Mg5PdAl intermetallic in P4/mmm, neutral Pd_Al, 56-atom cell, μ_i = μ_i(pure element) by DFT (PBEsol) (remark: doubtful) → E_form -1.25 eV
rubidium lanthanum sulfide (RbLaS2) in R-3m, neutral Vac_La, 28-atom cell, μ_i = μ_i(pure element) by r2SCAN meta-GGA → E_form 10.96 eV
Nb14WPt intermetallic in Cmmm, neutral Vac_Nb (site 3 of 6), 32-atom cell, μ_i = μ_i(pure element) by r2SCAN meta-GGA → E_form 3.37 eV
rubidium indium phosphide (RbInP) in C2/m, neutral Vac_P, 36-atom cell, μ_i = μ_i(pure element) by r²SCAN+D3(BJ) → E_form 2.27 eV